Simulation summary

Formula & Symmetry & Case & Functional & Remark & Result \\
\hline
amorphous SiO2 film surface with an areal OH density of 4.1/nm² & - & HfCl4 adsorbed on a full inhibitor layer of methanesulfonic acid (bound by MeSO3H + OH* → CH3SO3* + H2O; 3.4 per nm²), 1.45 nm² cell, gas at 10 Pa & transition-state theory on ωB97M-V//r2SCAN+rVV10 & not checked against measurements; one patch of a glass that a learned potential made; the slab has a lower form; with estimated vibrations & log10 of the equilibrium fractional coverage of the molecular (non-dissociated) precursor state at 250 °C, ignoring its reactions -0.6 \\
the gas-phase dissociation RhCp(CO)(SMe2)⁺ → RhCp(CO) + Me2S⁺ & - & - & ωB97M-V//ωB97X-D3(BJ) & not checked against measurements; a ground state's spin is unsure & dissociation energy D_0 3.92 eV \\
single Ti atom on freestanding monolayer 1H-MoSe2 with one Mo and its six coordinating Se atoms removed & - & at its deepest site & r2SCAN+rVV10 & - & vertical distance from the sheet midplane 0.00 Å; net Bader charge of Ti 1.45 e; Hirshfeld spin moment of Ti 0.03 μB; spin moment of the whole cell (N↑ − N↓) 0 μB; distance of closest approach between Ti and Se atoms 2.52 Å; distance of closest approach between Ti and Mo atoms 2.77 Å \\
tetragonal TaAs & I41md & self-supporting film (orientation (001), thickness 1.17 nm), 8 atomic layers, unlike faces with the top one Ta-terminated & RPBE on rescaled r2SCAN geometries & a lower magnetic state may have been missed & DOS at EF 0.484 states/(eV atom) \\
Al substituted at the Ta position in non-crystalline Cu50Ta50 & - & mean over sites & RPBE on r2SCAN geometries & the same calculation in r2SCAN missed its lab check; a learned potential made the glass; only 2 sites gave a value; sites were chosen for an easy hop of the host's atom & vacancy-hop activation energy relative to Ta self-diffusion (migration barrier difference minus binding energy) -0.15 eV \\
perovskite-phase BaTiO3 & - & (111) film at 0% biaxial strain, space group Cm, pseudocubic axes a ≤ b ≤ c & DFT-PBEsol & the same calculation in r2SCAN+rVV10 missed its lab check; functionals give different space groups; the cell is polar, so this may be a frozen ferroelectric's response; r2SCAN+rVV10 missed a lab check of how strain shifts anatase's soft mode & soft-mode frequency ωs in the a direction 164 cm^-1; soft-mode frequency along the b axis 164 cm^-1; c-axis soft-mode frequency 164 cm^-1; relative weight of the soft mode in the phonon part of the permittivity (E ∥ a) 0.31; relative contribution of the soft mode to the lattice dielectric constant along b 0.18; Δε_soft/ε_ion along c 0.17 \\
NH2/NH-terminated amorphous Si3N4 (4.3 NH2/nm², 4.3 NH/nm²) & - & reaction [C2H3O2]* + MoO2Br2 → Br* + [C2H3O2]MoO2Br at a full inhibitor layer of acetic acid (bound by AcOH + NH2* → C2H3O2* + NH3; 4.3 per nm²), 1.16 nm² cell & rev-vdW-DF2//r2SCAN+rVV10 & not checked against measurements; from a constrained structure, not a true saddle; its edge-sharing tetrahedra may be unusually reactive; one patch of a glass that a learned potential made; the slab has a lower form & transition-state level, with the zero of energy at the separated reactants 1.54 eV; ETS − EIS, with the adsorbed state as initial state (IS) 2.28 eV \\
reaction Ir(acac)(CO)2* → Ir(CO)2* + acac* on Ir(111) precovered with 2.5 acac per nm² & - & 1.61 nm² cell, acac: acetylacetonate & rev-vdW-DF2 & this method missed its lab check on clean surfaces' barriers; DFT didn't follow the whole path & activation energy from the adsorbed reactant 1.18 eV; transition-state energy relative to the gas-phase reactant -0.29 eV; coverage-induced shift of the transition-state energy from its clean-surface value, both relative to the gas phase 1.53 eV \\
orthorhombic PdMg2La & Cmcm & r2SCAN structure, axes a < c < b & hybrid DFT (HSE06) & - & areal ballistic conductance for transport normal to the (001) plane 0.332 ×10¹⁵ S/m²; areal ballistic conductance for transport normal to the (100) plane 0.439 ×10¹⁵ S/m²; areal ballistic conductance for transport normal to the (010) plane 0.210 ×10¹⁵ S/m²; areal ballistic conductance for transport normal to the (110) plane 0.416 ×10¹⁵ S/m²; areal ballistic conductance for transport normal to the (101) plane 0.421 ×10¹⁵ S/m²; areal ballistic conductance for transport normal to the (011) plane 0.301 ×10¹⁵ S/m² \\
Al0.67Sc0.33N constrained to the flat-layered hexagonal structure and containing 6.25% Be on a cation basis plus compensating V_N on 2.08% of the N sublattice & - & stress-free, one quasi-random Al29Sc16Be3N47 cell & HSE06 on r2SCAN+rVV10 geometries & not checked against measurements & ΔEv relative to wurtzite (anion alignment) 1.14 eV; CBO with respect to the wurtzite phase (anion-aligned, positive if higher than in wurtzite) -0.34 eV \\
Si & - & substitutional nickel impurity, charge -1, spin 1/2, about Cs symmetry, nucleus: Si with 1 Ni at 2.23 Å and 3 Si at 2.31 to 2.40 Å, 2.23 Å from the atom with the most spin & r2SCAN on HSE06 geometries & not the lowest state that a search found; the ground state is unsure & Voronoi atomic spin population ρ -0.003 electrons \\
cubic SiC (3C, F-43m) doped with 7.6×10²⁰ cm⁻³ Ge (1.56% of the C sites) & - & periodic array of neutral dopants, at the undoped r2SCAN lattice, no spin-orbit coupling & LAK on r2SCAN geometries & not checked against measurements; the valence band edge is ill-defined & calculated mean energy of the lowest impurity band in the gap (above the valence band edge) 0.06 eV; calculated bottom of the lowest impurity band in the gap (above the valence band edge) -0.16 eV; calculated top of the lowest impurity band in the gap (above the valence band edge) 0.51 eV; filling of the lowest impurity band in the gap 100 %; share on Ge of the lowest impurity band in the gap 25 %; share on Ge's neighbors of the lowest impurity band in the gap 19 % \\